{"compound": "c-indium oxide", "system": "vanadium substituting for In, charge +1, spin 1/2, on the In site with 6 O at a mean 2.19 Å, about C2 symmetry, nucleus: In with 6 O at 2.17 to 2.27 Å, 3.78 Å from the atom with the most spin, mean of 2 alike", "method": "HSE06", "remark": "rough, as it's sensitive to the k-mesh; the isotropic part lacks core polarization", "isotropic ¹¹⁵In hyperfine coupling a [MHz]": 7.88, "axial ¹¹⁵In hyperfine coupling b (A∥ = a + 2b) [MHz]": 0.50}